r²SCAN gives Ti5Ir3 [P63/mcm] a nearest neighbours (Ti–Ti) of 2.54 Å and a nearest neighbours (Ti–Ir) of 2.63 Å. r²SCAN gives PuPdSn [P63/mmc] a nearest neighbours (Pd–Sn) of 2.85 Å and a nearest neighbours (Pu–Pu) of 3.04 Å. r²SCAN+rVV10 gives Rb2Ag2SrCl6 [C2/m] a nearest neighbours (Ag–Cl) of 2.44 Å, a nearest neighbours (Sr–Cl) of 2.85 Å and a nearest neighbours (Rb–Cl) of 3.26 Å. r²SCAN gives La2Mg4NiAg [Amm2] a nearest neighbours (La–Ni) of 2.68 Å, a nearest neighbours (Mg–Ni) of 2.76 Å, a nearest neighbours (Mg–Ag) of 2.83 Å and a nearest neighbours (La–Ag) of 2.96 Å. r²SCAN+U+rVV10 predicts that Rb3MnBr5 [I4/mcm] has a nearest neighbours (Mn–Br) of 2.49 Å and a nearest neighbours (Rb–Br) of 3.35 Å. r²SCAN gives NASICON-type LiTi2(PO4)3 a nearest neighbours (P–O) of 1.53 Å, a nearest neighbours (Ti–O) of 1.90 Å and a nearest neighbours (Li–O) of 2.25 Å. r²SCAN gives HgMn(SCN)4 [I-4] a nearest neighbours (C–N) of 1.17 Å, a nearest neighbours (C–S) of 1.63 Å, a nearest neighbours (Mn–N) of 2.03 Å and a nearest neighbours (Hg–S) of 2.60 Å. r²SCAN+rVV10 predicts that Tl2HgPuS4 [P2/m] has a nearest neighbours (Pu–S) of 2.70 Å, a nearest neighbours (Hg–S) of 2.72 Å and a nearest neighbours (Tl–S) of 3.08 Å. r²SCAN predicts that SrLaAgZn [F-43m] has a nearest neighbours (La–Ag) of 3.31 Å, a nearest neighbours (Sr–Ag) of 3.31 Å and a nearest neighbours (Sr–Zn) of 3.31 Å. r²SCAN gives CaNi3B2 [P6422] a nearest neighbours (Ni–B) of 2.03 Å and a nearest neighbours (Ca–B) of 2.74 Å. r²SCAN+U+rVV10 predicts that HgMnF2 [R-3m] has a nearest neighbours (Mn–F) of 2.13 Å and a nearest neighbours (Hg–F) of 3.11 Å. r²SCAN predicts that Sc3O [P6322] has a nearest neighbours (Sc–O) of 2.25 Å. r²SCAN predicts that WGa12Al6 [R-3] has a nearest neighbours (Ga–Al) of 2.58 Å, a nearest neighbours (Ga–Ga) of 2.59 Å and a nearest neighbours (W–Al) of 2.75 Å. r²SCAN predicts that MgRh2Ga [P4/mmm] has a nearest neighbours (Rh–Ga) of 2.58 Å and a nearest neighbours (Mg–Rh) of 2.69 Å. r²SCAN predicts that HfTaSi [I4/mmm] has a nearest neighbours (Ta–Ta) of 2.70 Å, a nearest neighbours (Ta–Si) of 2.73 Å and a nearest neighbours (Hf–Si) of 2.74 Å. r²SCAN gives Zn6GaAl5 [Cmmm] a nearest neighbours (Zn–Al) of 2.77 Å and a nearest neighbours (Ga–Al) of 2.79 Å. r²SCAN gives Y2Co3Ga [P63/mmc] a nearest neighbours (Co–Co) of 2.48 Å, a nearest neighbours (Co–Ga) of 2.66 Å and a nearest neighbours (Y–Co) of 3.01 Å. r²SCAN predicts that BaPu2O4 [Fd-3m] has a nearest neighbours (Pu–O) of 2.38 Å and a nearest neighbours (Ba–O) of 2.58 Å. r²SCAN+U gives YFe2CmO6 [Pmc21] a nearest neighbours (Fe–O) of 2.00 Å, a nearest neighbours (Y–O) of 2.25 Å and a nearest neighbours (Cm–O) of 2.31 Å. r²SCAN gives TiPtGa2 [Cmcm] a nearest neighbours (Ga–Ga) of 2.49 Å, a nearest neighbours (Pt–Ga) of 2.51 Å and a nearest neighbours (Ti–Pt) of 2.72 Å. r²SCAN predicts that YScCuAl [F-43m] has a nearest neighbours (Sc–Cu) of 2.99 Å, a nearest neighbours (Y–Al) of 2.99 Å and a nearest neighbours (Y–Cu) of 2.99 Å. r²SCAN predicts that ordered Hf2Sn0.5Si0.5 [P4/mcc] has a nearest neighbours (Si–Si) of 2.71 Å, a nearest neighbours (Sn–Sn) of 2.71 Å and a nearest neighbours (Hf–Si) of 2.78 Å. r²SCAN+U predicts that ordered Rb1.5Li0.5PuO3 [C2/m] has a nearest neighbours (Li–O) of 2.07 Å, a nearest neighbours (Pu–O) of 2.23 Å and a nearest neighbours (Rb–O) of 2.73 Å. r²SCAN+U gives K2Cr2SnO6 [C2/m] a nearest neighbours (Cr–O) of 2.02 Å, a nearest neighbours (Sn–O) of 2.07 Å and a nearest neighbours (K–O) of 2.66 Å. r²SCAN+rVV10 gives Cs6Au2I2Br [C2/m] a nearest neighbours (Cs–Au) of 3.60 Å, a nearest neighbours (Cs–Br) of 3.61 Å and a nearest neighbours (Cs–I) of 3.80 Å. r²SCAN predicts that Ti6Ge5 [Ibam] has a nearest neighbours (Ti–Ge) of 2.49 Å and a nearest neighbours (Ge–Ge) of 2.61 Å. r²SCAN+rVV10 gives Cs2RbPb2I7 [I4/mmm] a nearest neighbours (Pb–I) of 3.13 Å, a nearest neighbours (Cs–I) of 3.77 Å and a nearest neighbours (Rb–I) of 4.27 Å. r²SCAN predicts that SnIr3Te5 [P2/m] has a nearest neighbours (Ir–Te) of 2.62 Å and a nearest neighbours (Sn–Ir) of 2.69 Å. r²SCAN+rVV10 predicts that Ag3PuI2Cl6 [C2/m] has a nearest neighbours (Pu–Cl) of 2.61 Å, a nearest neighbours (Ag–Cl) of 2.78 Å and a nearest neighbours (Ag–I) of 2.78 Å. r²SCAN gives Y12Pd5In [Immm] a nearest neighbours (Y–Pd) of 2.74 Å and a nearest neighbours (Y–In) of 3.36 Å. r²SCAN+rVV10 predicts that Rb3AcPu2Te6 [C2/m] has a nearest neighbours (Pu–Te) of 3.17 Å, a nearest neighbours (Ac–Te) of 3.32 Å and a nearest neighbours (Rb–Te) of 3.59 Å. r²SCAN predicts that CsFePaN3 [P21/m] has a nearest neighbours (Fe–N) of 1.87 Å, a nearest neighbours (Pa–N) of 2.25 Å and a nearest neighbours (Cs–N) of 3.23 Å.